DFT results

transition-state theory on optB88-vdW//r2SCAN+rVV10 (no better than guessing on published processes) run on bare Mo(110) vs. AlN(0001), surface Al atoms ¾ NH2-capped and ¼ NH3-capped, initial uptake of MoCl5 after the inhibitor aniline (100 Pa; a full layer wherever it stays), precursor at 10 Pa (remark: r2SCAN+rVV10 missed its lab check on sticking probabilities; first steps on ideal surfaces, not a film's selectivity; the limits are for a further step that takes 1 s or no time; this approach missed its lab check on selectivity; uptake on AlN may be too low) finished: lower bound on the orders of magnitude by which uptake is faster on Mo(110) than on AlN at 400 °C = 1.9, upper limit of the log10 uptake-rate ratio Mo(110)/AlN at 400 °C = 3.4